DFT results

Q: What does rev-vdW-DF2 give for the reaction CH3OH* → CH3* + OH* on Ru(10-15) precovered with 2.2 tmm per nm² (1.35 nm² cell, tmm: trimethylenemethane) (remark: the layer has a lower arrangement that the search missed; counts from the reactant's rearranged layer; the search may have missed a lower arrangement of the layer)?
A: The transition-state C–O bond length for the bond being broken is 1.84 Å, the TS imaginary mode frequency with a frozen slab (absolute value) is 608 1/cm, the Bader charge on the adsorbate in the transition state (net) is -0.26 e and the E_ZPE(TS) − E_ZPE(IS) is -0.12 eV.